At the SevenNet-l3i5 (machine-learned potential) level, Mn2Fe2PdNi11 (Amm2) shows a formation energy of -0.07 eV per atom.
At the HSEsol level, a sheet of SnGeSSe (remark: doubtful) shows an ionization energy of 4.91 eV.
At the PBE level, nickel zinc oxide (Ni<sub>4</sub>ZnO<sub>5</sub>) (Immm) (+1% biaxial strain parallel to (001)) shows a density of states within about 0.2 eV of the Fermi level of 0.297 states/eV per atom, a spin polarisation near the Fermi level of 8.89 %, a largest spin moment on one atom of 1.564 μB, an energy relative to the unstrained cell of 1.318 meV/atom and a mean in-plane stress, positive in tension of 2.493 GPa.
According to PBEsol, BaAl2SnO6 (R32) (at 7.5 GPa) has a calculated band gap of 0.30 eV.
At the PBE level, the Gd-Hg-Al compound GdHgAl (P6<sub>3</sub>/mmc) (at the lattice parameters of GdHgPb) (remark: doubtful) shows a density of states within about 0.2 eV of the Fermi level of 1.228 states/eV per atom and a spin polarisation near the Fermi level of -30.62 %.
According to PBE+D3, Ca (I4/mmm) has a density of states within about 0.2 eV of the Fermi level of 1.418 states/eV per atom and a mean Fermi velocity of 3.163 10⁵ m/s.
At the MACE-MPA-0+D3(BJ) (machine-learned potential) level, δ-GaSe (P6<sub>3</sub>mc) (+1% [11-20] uniaxial strain) shows an energy relative to the unstrained cell of 0.603 meV/atom and a uniaxial stress, positive in tension of 0.774 GPa.
According to optB88-vdW, Mo<sub>2</sub>TeSe (P3m1) has a volume of 20.7 Å³ per atom.
According to LDA, SnGeSi4 (C222) (remark: doubtful: it includes the strain energy of another functional's geometry) has a formation energy of 0.09 eV per atom.
At the PBE level, BaTiO3 (P4mm) (on the lattice of PbTiO3) shows a mean distance to the nearest neighbour of 2.046 Å and a mean distance from the Ba site to its 4 nearest neighbours of 2.739 Å.
As measured, CrSi2 (P6422) has a = 4.422 Å and a density of 5 g/cm³ (hexagonal, theoretical density). At the PBE level, C40 CrSi<sub>2</sub> shows a lattice constant a of 4.405 Å, a lattice constant c of 6.361 Å, a density of 5.042 g/cm³, a mean distance to the nearest neighbour of 2.471 Å, a shortest distance from Cr to its first shell of neighbours of 2.473 Å and a longest distance from Cr to its first shell of neighbours of 2.547 Å.
At the PBE level, fluorite-type Al<sub>2</sub>Cu (Fm-3m) (+1.5% biaxial strain parallel to (001)) shows a density of states within about 0.2 eV of the Fermi level of 0.292 states/eV per atom, a mean Fermi velocity of 11.13 10⁵ m/s, an energy relative to the unstrained cell of 3.036 meV/atom and a mean in-plane stress, positive in tension of 2.312 GPa.
According to HSE06@PBE, Cs<sub>2</sub>Cd<sub>2</sub>Cl<sub>3</sub>Br<sub>3</sub> (P-6m2) has a calculated band gap of 4.26 eV.
According to PBE, Al<sub>3</sub>BAs<sub>4</sub> (Cm) has a density of 3.861 g/cm³, a mean distance to the nearest neighbour of 2.297 Å, a lattice constant a of 14.46 Å, a lattice constant b of 3.872 Å, a lattice constant c of 6.765 Å and a β of the conventional cell of 117.3 °.
According to r2SCAN, Ge<sub>6</sub>SSe<sub>3</sub>Te<sub>2</sub> (C2/m) has a formation energy of -0.07 eV per atom.
According to PBE, orthorhombic PtSi (+3% (001) biaxial strain, out-of-plane dimension fixed) has a mean distance to the nearest neighbour of 2.446 Å, a shortest distance from Si to its first shell of neighbours of 2.446 Å and a longest distance from Si to its first shell of neighbours of 2.974 Å.